compound & case & functional & remark & result \\
\hline
the gas-phase protolysis ReF6 + HI → ReF5I + HF & - & CCSD(T)//ωB97X-D3(BJ) & the same calculation in ωB97M-V missed its lab check on transition metals' reaction enthalpies; strong spin-orbit coupling is left out & H(products) − H(reactants) at 298 K -4.7 kJ mol⁻¹ \\
gas-phase ligand exchange Ir(Me-amd)(CO)2 + SiH3N(CH3)2 → Ir(N(CH3)2)(CO)2 + SiH3N(C(CH3)(NCH3))(CH3) & Me-amd: N,N'-dimethylacetamidinate & PW6B95-D3(BJ)//ωB97X-D3(BJ) & not checked against measurements & H(products) − H(reactants) at 298 K 99.7 kJ mol⁻¹ \\
ligand redistribution WH$_{2}$Cl$_{4}$(g) + BH$_{3}$(g) → WH$_{3}$Cl$_{3}$(g) + BH$_{2}$Cl(g) & - & ωB97M-V//ωB97X-D3(BJ) & not checked against measurements & H(products) − H(reactants) at 298 K -67.1 kJ mol⁻¹; reaction Gibbs energy Δ$_{r}$G at 100 °C and 1 bar -71.5 kJ mol⁻¹; reaction Gibbs energy Δ$_{r}$G at 200 °C and 1 bar -72.6 kJ mol⁻¹; reaction Gibbs energy Δ$_{r}$G at 300 °C and 1 bar -73.7 kJ mol⁻¹; reaction Gibbs energy Δ$_{r}$G at 400 °C and 1 bar -74.7 kJ mol⁻¹ \\
formation of RuH(SH)(CO)$_{3}$ from Ru(CO)$_{3}$ and H$_{2}$S by gas-phase oxidative addition & - & PBE0-D3(BJ)//ωB97X-D3(BJ) & the same calculation in ωB97M-V missed its lab check on transition metals' reaction enthalpies & H(products) − H(reactants) at 298 K -194.0 kJ mol⁻¹ \\